First-principles data

formula & space group & system & functional & surface energy [J/m2] \\
\hline
AgMg2InS4 & Pmn21 & (110) surface & DFT (r2SCAN) & 0.47 \\
SrCaInN & Cmcm & (041) surface & DFT (r2SCAN) & 0.76 \\
Bi13O20 & I23 & (301) surface & DFT (r2SCAN) & 0.49 \\
(132) Hg2MgSe3 surface & Imm2 & - & DFT (r2SCAN) & 0.30 \\
(112) GaCo4Fe7 surface & P4/mmm & - & DFT (r2SCAN) & 2.60 \\
(110) CuTi2Sb3 surface & P-4m2 & - & r2SCAN+rVV10 & 0.87 \\
(10-11) ZnSc2O surface & R-3m & - & DFT (r2SCAN) & 1.40 \\
(201) CdMgBr4 surface & C2/m & - & DFT (r2SCAN) & 0.14 \\